Calculated properties

1. tetragonal TiAgZn6 [P4/mmm]: BEEF-vdW cell volume per atom 16 Å^3/atom
2. orthorhombic ordered Mg0.75Zn0.25O [Pmmm]: DFT-PBEsol a-axis lattice constant 2.993 Å, lattice parameter b 4.224 Å, length of lattice vector c 5.973 Å, density 4.448 g/cm3, avg. NN distance r_NN 2.104 Å, shortest bond length from O to its first coordination sphere 2.091 Å
3. monoclinic Lu6CN2 [C2/m]: DFT-HSE06 cell volume per atom 19 Å^3/atom
4. hexagonal CdAl2C [P63/mmc]: DFT-PBEsol mean density of states in a window of roughly ±0.2 eV centred on E_F 0.312 states/eV per atom